Calculated properties

When GaN with dual cation substitution by Ca (4.17%) and Ti (4.17%) in the layered-hexagonal (h-BN-type) phase, layers held planar (stress-free, one quasi-random Ga44Ca2Ti2N48 cell) is calculated with r2SCAN (remark: not checked against measurements), the a-axis length is 3.339 Å and the c-axis length is 4.707 Å.
We ran r2SCAN on an In atom (bonded to 5 O at 2.08 to 2.16 Å) in low-density amorphous structure of InGaZnO4 at 5.24 grams per cubic centimetre (defect-free, quenched sample 4) (remark: such values missed their lab check, which had only other elements; a learned potential made the glass) and found that its ¹¹⁵In quadrupolar coupling constant C_Q is 117 MHz and its EFG asymmetry parameter η is 0.66.
We ran r2SCAN+rVV10 on AlMe2Cl adsorbed on bare rutile TiO2(110) (coverage 0.87 per nm², intact) and found that its d_min(Cl_ads-Ti_surf) is 2.46 Å, its d_min(Al_ads-O_surf) is 1.85 Å, its largest Al-Cl bond length change, adsorbed minus free molecule is 0.245 Å and its largest Al-C bond length change, adsorbed minus free molecule is 0.011 Å.
We ran RPBE on rescaled r2SCAN geometries on a free-standing 0.56 nm diameter [100] nanowire of tetragonal MoSi2 [I4/mmm] (6 atoms per repeat, as Mo2Si4) (remark: not checked against measurements; partly reconstructed from the ideal cut) and found that its formation energy per atom relative to the parent bulk crystal at 0 K is 1.313 eV/atom and its (E − E_bulk)/A at 0 K (A the nominal surface area) is 2.18 J m-2.
We ran r2SCAN on r2SCAN+rVV10 geometries on a C atom (bonded to 3 H and N; one of 2 alike) of intact adsorbed SiMe3(NMe2) on uncovered (0001) face of ruthenium (coverage 0.99 per nm²) and found that its C Bader charge (ground state) is 0.27 e, its C Bader charge (core-hole state, incl. hole charge) is -0.80 e and its increase in the adsorbate's Bader electron population with the core hole (an overestimate of the charge transfer) is 0.46.
We ran transition-state theory on r2SCAN+rVV10 (no better than guessing on published processes) on the initial uptake of ZrCl4 with no inhibitor on bare W(110) surface relative to amorphous HfO2 with 6.7 OH nm⁻² (precursor at 10 Pa) (remark: this method missed its lab check on sticking probabilities; first steps on ideal surfaces, not a film's selectivity; one patch of a glass that a learned potential made; this approach missed its lab check on selectivity; uptake on HfO2 may be too high; uptake on W(110) may be too high) and found that its log10 of the uptake rate ratio of W(110) to HfO2 at 150 °C is 0.0, its log10 of the uptake rate ratio of W(110) to HfO2 at 250 °C is 0.0 and its log10 of the uptake rate ratio of W(110) to HfO2 at 350 °C is 0.0.
We ran transition-state theory on RPBE with r2SCAN+rVV10's prefactor on a single Co adatom at a type-A step edge (square microfacet) of Al(111) (remark: the same calculation in r2SCAN+rVV10 missed its lab check on barriers; the adatom is metastable, as it's lower once it enters or rearranges the surface) and found that its step-edge diffusion hop rate per path along the lower side of the step at 25 °C is 0.048 s⁻¹, its step-edge diffusion hop rate per path along the lower side of the step at 100 °C is 35 s⁻¹, its step-edge diffusion hop rate per path along the lower side of the step at 250 °C is 65000 s⁻¹ and its step-edge diffusion hop rate per path along the lower side of the step at 400 °C is 4.2e+06 s⁻¹.
We ran r2SCAN on P_C–P_Si in 4H-SiC [P63mc] (4H polytype, charge 0, on the C site with 4 Si at 1.88 to 1.90 Å and the Si site with 4 C at 1.88 to 1.89 Å) (remark: such values missed their lab check) and found that its initial-state ΔE_B(C 1s) w.r.t. perfect crystal (avg. of 2 atoms at r = 2.2 Å from defect center, lower-valued of 2 site types at this r) is 0.47 eV, its initial-state C 1s core-level shift (CLS, binding-energy scale) from pristine bulk for one atom in the shell 2.2 Å from the defect center, higher in value of the shell's 2 site classes is 0.52 eV, its initial-state contribution to the Si 2p XPS binding-energy shift from the pristine crystal, averaged over 2 atoms 2.8 Å from the defect centre is -0.03 eV, its initial-state Si 2p core-level binding energy shift relative to the pristine crystal for an atom 2.9 Å from the defect center is -0.02 eV, its initial-state C 1s core-level binding energy shift relative to the pristine crystal for an atom 3.1 Å from the defect center is 0.08 eV and its initial-state C 1s core-level binding energy shift relative to the pristine crystal for an atom 3.4 Å from the defect center is 0.08 eV.
When the aqueous oxidation of the Si-Si bond of Si(SiH3)(OH)2-SiH3 (a cluster model of silicon) by H2O2 with HF (3 further explicit waters, etchant at 1 mol/L, its parts already together, multistep oxidation) is calculated with PBE0-D3(BJ)/SMD//B3LYP-D4 (remark: this method missed its lab check), the Δ‡G at 25 °C (greatest increase from the reactants or any preceding local minimum) is 74.0 kJ mol⁻¹ and the log10 of the reaction rate per bond in 1/s from the Eyring equation at 25 °C with the preassociated etchant complex at 1 M is -0.2.
When an N vacancy near the interface of Si3N4 on the polar faces of GaN (4.0 Å into the amorphous Si3N4 from interface 2, the N face, (000-1), of GaN against Si3N4, at a site bonded to 3 Si, Fermi level at the VBM of GaN, against N2 molecules) is calculated with HSE06 (remark: one site in one model; not converged with the cell's size; not checked against measurements), the E_f (q = +3) is -4.45 eV.
We ran TASK on a Ge vacancy near the interface of pseudomorphic Si0.5Ge0.5 on Si(001) (7.8 Å into the Si0.5Ge0.5 from interface 1, at a site bonded to 2 Ge + 2 Si) (remark: one site in one model; shallow levels aren't counted; a nearby site is lower; a lower state of another sort isn't counted) and found that its stable charge state q at E_F = E_V (Si0.5Ge0.5) is 0.00 e and its thermodynamically stable charge state at E_F = E_CBM in Si0.5Ge0.5 is -2 e.
We ran harmonic transition-state theory on r2SCAN+rVV10//rev-vdW-DF2 on the surface reaction CH2CNCH2_ads → CH2NCCH_ads + H_ads on NiSi(111), Ni/Si termination (remark: the same calculation in rev-vdW-DF2 missed its lab check on barriers) and found that its log10(k_rev/s⁻¹) at 300 °C, per site at unit coverages is 3.5.
We ran transition-state theory on r2SCAN+rVV10 on the reaction C4H9S* + H2 → BuSH + H* at a full inhibitor layer of butanethiol (bound by BuSH + OH* → C4H9S* + H2O; 3.1 per nm²) on a-Ta2O5 slab with 4.7 surface OH per nm² (1.27 nm² cell, gas at 10 Pa) (remark: this method missed its lab check on layers' densities and losses; one patch of a glass that a learned potential made; the slab has a lower form) and found that its log10 of the net rate per site in s⁻¹ at 150 °C, for this reaction in the absence of competing ones is -11.3, its log10 of the net rate per site in s⁻¹ at 250 °C, for this reaction in the absence of competing ones is -8.6, its log10 of the net rate per site in s⁻¹ at 350 °C, for this reaction in the absence of competing ones is -6.8 and its log10 of the net rate per site in s⁻¹ at 450 °C, for this reaction in the absence of competing ones is -5.6.
When the H-transfer step from adsorbed CH2OH to the W(110) surface, CH2OH* → HCHO* + H* is calculated with optB88-vdW//rev-vdW-DF2 (remark: the same calculation in rev-vdW-DF2 missed its lab check), the activation energy from the adsorbed reactant is 0.58 eV.
When Hf0.5Zr0.5O2 in the polar orthorhombic Pca2_1 phase (stress-free, one quasi-random Hf16Zr16O64 cell) is calculated with HSE06 (remark: not checked against measurements), the bulk modulus (Voigt–Reuss–Hill average) is 216 GPa and the VRH shear modulus is 115 GPa.
When the aqueous cleavage of the Si-C bond of Si(OH)3-C2H5 (a cluster model of a low-k film, as made or after a plasma) by HF (3 further explicit waters, etchant at 1 mol/L, an alternative to the lowest path found, dissociative path) is calculated with PBE0-D3(BJ)/SMD//B3LYP-D4 (remark: this method missed its lab check; a structure keeps a stray imaginary mode), the Δ‡G at 25 °C (greatest increase from the reactants or any preceding local minimum) is 164.2 kJ mol⁻¹.
We ran ωB97M-V//PBE0-D3(BJ) on the gas-phase reaction Hf(OiPr)4 → Hf(OH)(OiPr)3 + propene (remark: not checked against measurements) and found that its ΔH_rxn at 298 K is 66.9 kJ mol⁻¹, its reaction Gibbs free energy at 298 K and 1 bar is 9 kJ mol⁻¹, its reaction Gibbs free energy at 500 K and 1 bar is -32 kJ mol⁻¹ and its reaction Gibbs free energy at 700 K and 1 bar is -74 kJ mol⁻¹.
We ran r2SCAN on Ni segregated at the Σ3 (112)[1-10] symmetric tilt grain boundary in fcc Cu (most stable site, one solute atom per 0.63 nm²) and found that its nearest Cu neighbour distance from the Ni solute is 2.40 Å, its Bader partial charge of the Ni impurity atom is -0.11 e and its V_Voronoi of the Ni solute is 10.8 Å^3.
When a C atom (in C5H7O2; bonded to 3 H and C; one of 2 alike) of reacted acetylacetone (enol) (split into C5H7O2 (on Zn) and H (on O)) on hydroxylated (0001) surface of wurtzite ZnO with 5.6 bridging OH groups per nm² (coverage 0.92 per nm²) is calculated with PBEsol ΔSCF on r2SCAN+rVV10 geometries (remark: the slab has an unscreened polarization field; the slab's own field lowers the top's lines by roughly 0.2 eV against the substrate's; other products may be lower), the E_B(C 1s) (adsorbate-free surface E_vac = 0, calibrated to one experimental line) is 288.87 eV.
When the gas-phase dissociation SiMe2Cl → SiMe2 + Cl is calculated with r2SCAN-D4//ωB97X-D3(BJ) (remark: not checked against measurements), the dissociation energy at 0 K is 4.11 eV.
When the surface reaction Ti(CH3)Cl3* + AlH2* → Ti(CH3)Cl2* + AlH2Cl* on the Al-terminated γ-TiAl(110) surface is calculated with optB88-vdW//rev-vdW-DF2 (remark: the same calculation in rev-vdW-DF2 missed its lab check), the barrier height from the separately adsorbed reactants is 0.39 eV.
When atomic N adsorbed on bare α-MoO3(010) (coverage 0.77 per nm²) is calculated with RPBE-D3//r2SCAN+rVV10 (remark: not checked against measurements; at best metastable, as a reacted form is lower in r2SCAN+rVV10; a bond of the surface opens), the adsorption energy, defined as E(adsorbate/surface) − E(surface) − E(free adsorbate) is -2.24 eV and the adsorption energy E_ads, with ½ E(N2) as the adsorbate reference is 2.82 eV.
We ran PBEsol (partly with r2SCAN force constants) + T-matrix and Boltzmann transport on the Zn_Al defect in sapphire (Al2O3) (charge -1, no free-carrier scattering, averaged over directions) (remark: the same calculation in r2SCAN missed its lab check on dopants that give free carriers; the defect's scattering is probably a little low) and found that its defect concentration at which κ_latt(300 K) is 10% below its defect-free value is 3.8e+19 per cm³ and its defect concentration at which κ_latt(300 K) is 50% below its defect-free value is 7.8e+20 per cm³.
When acetic acid adsorbed on hydroxylated monoclinic HfO2(001), with 7.6 bridging OH per nm² (coverage 0.95 per nm², intact) is calculated with r2SCAN+rVV10 (remark: at best metastable, as a reacted form is lower in r2SCAN+rVV10), the d_min(O_ads-Hf_surf) is 2.29 Å, the minimum H···O distance of the O–H···O hydrogen bonds donated by the adsorbate is 1.54 Å, the largest O-H bond length change, adsorbed minus free molecule is 0.060 Å, the largest C-O bond length change, adsorbed minus free molecule is -0.059 Å and the largest change in C–C bond distance upon adsorption is -0.007 Å.